Compound; Space group; Case; Method; Remark; Density of states within about 0.2 eV of the Fermi level [states/eV per atom]; Spin polarisation near the Fermi level [%]; Largest spin moment on one atom [μB]
tetragonal RuCo₂Ni₂Al₅; No. 99; -; WC; -; 0.457; 7.14; 0.300
orthorhombic Mn₃P; No. 63; (001) face, 5.2 Å thick film; r2SCAN+rVV10; not the ground state; 0.566; -20.95; 3.995